Simulation summary

## AsP (space group C2), sheet, 1 layer
PBE+D3(BJ) results
E_vac − E_VBM: 4.55 eV

## vacancy-ordered double perovskite Cs2HfCl6, (111) surface, slab thickness = 11.9 Å
HSE06@PBE results
E_vac − E_VBM: 7.81 eV